PBEsol gives the (106) surface of UTi in Pmma a surface energy of 2.28 J/m2.
r²SCAN predicts that Mg3ScN3 in R-3m has a density of 3.14 g/cm³, an energy above competing phases of 92 meV/atom and a cohesive energy of 4.55 eV/atom.
r²SCAN predicts that Mn3Fe2SiC in Fd-3m has a density of 6.69 g/cm³, an energy above competing phases of 58 meV/atom, a cohesive energy of 4.60 eV/atom and a states at Fermi level of 0.67 per eV per atom.
r²SCAN gives the (100) surface of Ta3W in Pm-3n a surface energy of 2.94 J/m2.
HSE06 predicts that Mg3MnO4 in R-3m has a theoretical least direct gap of 4.25 eV, a density of 4.12 g/cm³ and an energy above competing phases of 18 meV/atom.
r²SCAN gives Cs2SrTe2 in Ibam a net magnetic moment of 0.00 μB/atom.
r2SCAN+U+rVV10 gives CuFeBr4 in P-42c a volume of 27.7 Å³/atom.
r²SCAN predicts that Sc2Be3C3 in P63/mmc has a formation energy of -0.51 eV/atom.
r2SCAN+rVV10 gives Ni3Ga2Sb4 in P21/m a formation energy of -0.23 eV/atom.
r²SCAN gives the (0001) surface of La5GdTh8Pu in P3m1 a surface energy of 0.73 J/m2.
r2SCAN+rVV10 predicts that Ti3NbP5 in P21/m has a volume of 15.7 Å³/atom.
r2SCAN+rVV10 gives HgGe2Bi2 in P21/m a volume of 28.4 Å³/atom.